First-principles data

Zn₂GeO₃ [Pma2, no. 28]; r²SCAN; net magnetization 0.00 μ_B/atom
MnIrGa [I-4m2, no. 119]; r²SCAN; magnetisation μ₀M with spins free to rotate 0.00 T; EFM − E_min (minimum over collinear and non-collinear orders) 295 meV per magnetic atom
HfTi₃O₅ [P1, no. 1]; r2SCAN+U; net magnetization 0.00 μ_B/atom
RaSiF₆ [F-43m, no. 216]; HSE; calculated Eg 9.64 eV